Computed values

* process PH2F(g) + e⁻ → PH2(g) + F⁺(g) + 2e⁻: ωB97M-V//ωB97X-D3(BJ) (remark: not checked against measurements) thermochemical threshold E_th(0 K) 22.22 eV
* migration of N(CH3)2 from adsorbed Al(N(CH3)2)(acac) onto the Al/Ni-terminated NiAl(110) surface to leave adsorbed Al(acac), acac: acetylacetonate: harmonic transition-state theory on RPBE//rev-vdW-DF2 log10 of the forward rate constant in s⁻¹ at 200 °C 4.2, log10 of the forward rate constant in s⁻¹ at 300 °C 5.9, log10 of the forward rate constant in s⁻¹ at 400 °C 7.0, log10 of the reverse rate constant in s⁻¹ at 300 °C, per site at unit coverages 12.6
* amorphous SiBCN with 8% H (modelled as Si28B24N54C8H10), reaction Si-C + H2 → Si-H + H-C of one molecule with one Si-C bond, at one 1.82 Å bond picked for a low transition state, with the attacked Si bonded to 3 N and 1 C, and the leaving C to 1 B and 2 Si at angles of 106° and 133° to the bond, in the product: r²SCAN+rVV10 (remark: the glass is a bond-switching model; other bonds change too; the attacked bond doesn't fully break) Bader charge on the attacked Si atom 2.98 e, AIM charge on the departing carbon atom -2.04 e, Bader effective charge of the attacking H atom from the molecule -0.70 e, transferred-H Bader charge 0.06 e
* InGaZnO4 in the amorphous phase, O atom (bonded to 2 In and 2 Zn; 1.81 Å from the defect) at interstitial H (charge +1; as a hydroxyl; nearest metals Zn at 2.3 Å, Zn at 2.5 Å, In at 2.5 Å, In at 2.6 Å and In at 2.8 Å): r²SCAN (remark: such values missed their lab check; a learned potential made the glass) ¹⁷O quadrupolar coupling constant C_Q -3.48 MHz, asymmetry η_Q of the quadrupole coupling tensor 0.41
* Si(001)-(2×1):H surface with SB steps of the rebonded type, bare only at the reaction site, reaction Ge2H6(g) → GeH3* + GeH3* (dissociative adsorption) at the two atoms of the upper terrace's last dimer (bare Si and bare Si), surface supercell of 4.73 nm²: transition-state theory on r²SCAN+rVV10 (remark: this method missed its lab check on barriers) log10(k/s⁻¹) from the adsorbed state at 800 °C 10.3, log10(k/s⁻¹) from the adsorbed state at 1000 °C 10.6
* isolated Sr atom on suspended pristine single-layer h-BN, adsorbed state, 72-atom supercell of the sheet: HSE06+rVV10 on r²SCAN+rVV10 geometries E_HOMO vs. vacuum level on the side with the atom -3.58 eV, energy of the lowest unoccupied state referenced to the atom-side vacuum level -1.37 eV
* zinc-blende SiGe in F-43m, vanadium dopant on a silicon site, alloy with ordered site occupancies, energetically preferred defect structure taken separately for each charge: DD-r²SCAN (remark: not checked against measurements) isotropic elastic dipole in charge state -1 with the Fermi level at the VBM (positive for lattice expansion) 3.6 eV
* 2-atom tin cluster on the (110) surface of tungsten, lowest-energy structure found, unreacted with the surface: r²SCAN+rVV10 (remark: this method missed its lab check) per-atom dissociation energy of the supported cluster into isolated adatoms 0.12 eV, E_(N−1) + E_1 − E_N (adsorbed clusters and isolated adatom) 0.24 eV, per-atom atomisation energy of the adsorbed cluster into gas-phase atoms, leaving the clean slab 4.81 eV